β-Si3N4 [P63/m], N on Si's site, net spin 0 μB at charge -1 and 1 μB at charge -2; HISS (remark: such values missed their lab check); relaxation energy (charge -1, from the geometry of charge -2) 1.30 eV; Huang Rhys factor (charge -1, from the geometry of charge -2) 16; effective phonon energy (charge -1, along the -1/-2 configuration coordinate) 76 meV; relaxation energy (charge -2, from the geometry of charge -1) 1.21 eV; Huang Rhys factor (charge -2, from the geometry of charge -1) 15; effective phonon energy (charge -2, along the -1/-2 configuration coordinate) 77 meV
monoclinic HfO₂, Ta_Hf defect, spin-polarized, total moment 0 μB at charge state +1 and 1 μB at charge state 0; HISS (remark: such values missed their lab check); relaxation energy (charge +1, from the geometry of charge 0) 0.97 eV; Huang Rhys factor (charge +1, from the geometry of charge 0) 15; effective phonon energy (charge +1, along the +1/0 configuration coordinate) 58 meV; relaxation energy (charge 0, from the geometry of charge +1) 0.96 eV; Huang Rhys factor (charge 0, from the geometry of charge +1) 16; effective phonon energy (charge 0, along the +1/0 configuration coordinate) 56 meV
alpha-Al₂O₃, Auᵢ defect, net spin moment: 0 μB for charge +3, 1 μB for charge +2, metastable defect configuration for charge +2; HISS (remark: the same atoms are lower as another defect; such values missed their lab check); relaxation energy (charge +3, from the geometry of charge +2) 1.33 eV; relaxation energy (charge +2, from the geometry of charge +3) 2.80 eV
quartz (SiO₂) [P3₂21], Be_Si defect, spin-polarized, total moment 0 μB at charge state 0 and 1 μB at charge state -1; DD-r2SCAN (remark: the spin is unsure; a lower electronic state was found; such values missed their lab check); relaxation energy (charge 0, from the geometry of charge -1) 3.67 eV; relaxation energy (charge -1, from the geometry of charge 0) 5.42 eV
4H-SiC, Pd_Si defect, Si(h) site, total magnetization 0 μ_B (q = +2) and 1 μ_B (q = +1); hybrid DFT (HSE06) (remark: such values missed their lab check); relaxation energy (charge +2, from the geometry of charge +1) 0.27 eV; Huang Rhys factor (charge +2, from the geometry of charge +1) 4.5; effective phonon energy (charge +2, along the +2/+1 configuration coordinate) 47 meV; relaxation energy (charge +1, from the geometry of charge +2) 0.29 eV; Huang Rhys factor (charge +1, from the geometry of charge +2) 4.7; effective phonon energy (charge +1, along the +2/+1 configuration coordinate) 50 meV
wurtzite GaN [P63mc], interstitial Ga, net spin 0 μB at charge +3 and 1 μB at charge +2; hybrid DFT (HSE06) (remark: from an extrapolated curve; such values missed their lab check); relaxation energy (charge +2, from the geometry of charge +3) 0.82 eV; Huang Rhys factor (charge +2, from the geometry of charge +3) 26
diamond cubic Si [Fd3̄m], Rhᵢ defect, spin-polarized, total moment 2 μB at charge state +1 and 1 μB at charge state 0; DFT (r2SCAN) (remark: such values missed their lab check); relaxation energy (charge +1, from the geometry of charge 0) 0.03 eV; Huang Rhys factor (charge +1, from the geometry of charge 0) 2.1; effective phonon energy (charge +1, along the +1/0 configuration coordinate) 16 meV; relaxation energy (charge 0, from the geometry of charge +1) 0.02 eV; Huang Rhys factor (charge 0, from the geometry of charge +1) 1.7; effective phonon energy (charge 0, along the +1/0 configuration coordinate) 12 meV
InGaZnO4 [P2/m], Tc on Ga's site, with its cations ordered, net spin 3 μB at charge +1 and 4 μB at charge 0; hybrid DFT (HSE06) (remark: such values missed their lab check); relaxation energy (charge +1, from the geometry of charge 0) 1.37 eV; Huang Rhys factor (charge +1, from the geometry of charge 0) 33; effective phonon energy (charge +1, along the +1/0 configuration coordinate) 38 meV; effective phonon energy (charge 0, along the +1/0 configuration coordinate) 31 meV; emission width at 0 K (hole capture at charge 0) 0.52 eV
bixbyite In2O3 [Ia-3], Ni on In's site, on the In site with 6 O neighbours at a mean 2.18 Å, net spin 1 μB at charge 0 and 2 μB at charge -1; HISS (remark: such values missed their lab check); relaxation energy (charge 0, from the geometry of charge -1) 1.06 eV; Huang Rhys factor (charge 0, from the geometry of charge -1) 24; effective phonon energy (charge 0, along the 0/-1 configuration coordinate) 40 meV; relaxation energy (charge -1, from the geometry of charge 0) 1.39 eV; Huang Rhys factor (charge -1, from the geometry of charge 0) 36; effective phonon energy (charge -1, along the 0/-1 configuration coordinate) 36 meV
monoclinic Ga₂O₃, Mn_Ga defect, Ga site with 6 O ligands, mean bond length 2.00 Å, net spin moment 4 μB when the charge is 0 and 5 μB when it is -1; DFT (r2SCAN) (remark: such values missed their lab check); relaxation energy (charge 0, from the geometry of charge -1) 1.23 eV; Huang Rhys factor (charge 0, from the geometry of charge -1) 24; effective phonon energy (charge 0, along the 0/-1 configuration coordinate) 46 meV; effective phonon energy (charge -1, along the 0/-1 configuration coordinate) 40 meV